[DD-PBE0 on r²SCAN geometries] an extra K atom in amorphous Zr2Al2O7, Fermi level at mid-gap (remark: not checked against measurements; a learned potential made the glass): lowest-energy charge state = 1 e
[HSE06 on r²SCAN geometries] added Zn atom in a-Si₄O₅N₂, ε_F = E_g/2, referenced to the VBM (remark: not checked against measurements; a learned potential made the glass; no lower charge was tried): lowest-energy charge state = 0.00 e